DFT results

Task: estimate the r²SCAN+U+rVV10 result for AgNiF2 (R-3m).
Answer: permittivity at 633 nm (ε1) -1.4 and permittivity at 633 nm (ε2) 0.49

Task: estimate the r²SCAN result for Li3Zn2Sn4 (P63/mmc).
Answer: permittivity at 633 nm (ε1) 15 and permittivity at 633 nm (ε2) 15

Task: estimate the r²SCAN result for Zr2Mo3Ir (P6_3/mmc).
Answer: permittivity at 633 nm (ε1) -0.38 and permittivity at 633 nm (ε2) 31

Task: estimate the r²SCAN result for MAB phase Mo2AlB2.
Answer: permittivity at 633 nm (ε1) 14 and permittivity at 633 nm (ε2) 11